{"formula": "CuMoO4", "sg": "Cmcm", "xc": "PET-OMat-S (machine-learned potential)", "modulus of rigidity (Hill average) [GPa]": 26.59, "VRH-averaged elastic modulus E [GPa]": 68.39, "ν_VRH": 0.286, "aggregate compressional wave velocity V_P [km/s]": 4.406, "aggregate shear-wave velocity V_S [km/s]": 2.411, "θ_D from elastic constants [K]": 335.9}
{"formula": "V3Mo", "sg": "Cmcm", "case": "(010) surface, 4.2 Å film", "xc": "r²SCAN+SOC", "calculated E_g [eV]": 0.0}
{"formula": "Ir2CoAl4", "sg": "R-3m", "case": "(0001) surface, 6.6 Å film", "xc": "GGA-PBEsol", "surface energy [J/m^2]": 1.7}
{"formula": "W5Ir4Ni", "sg": "P4/mmm", "case": "(110) surface plane, slab thickness = 7.7 Å", "xc": "HSE", "vacuum work function [eV]": 4.8}
{"formula": "TlGeI3", "sg": "Pnma", "xc": "HSE", "calculated largest energy gap near the Fermi level [eV]": 2.581, "calculated ε(lowest unoccupied) − ε(highest occupied) [eV]": 2.581}
{"formula": "Pb4CdS5", "sg": "Immm", "case": "(001) surface, 10.3 Å film", "xc": "HSE12s", "calculated E_g [eV]": 0.4}
{"formula": "MnNi2", "sg": "I4_1/amd", "case": "(001) surface plane, slab thickness = 10.8 Å", "xc": "r²SCAN", "vacuum work function [eV]": 4.6}
{"formula": "arsenopyrite-type FeAsSe", "case": "(110) surface plane, slab thickness = 11.8 Å", "xc": "GGA-PBEsol", "highest spin magnetic moment among all atomic sites [Bohr magnetons]": 0.701}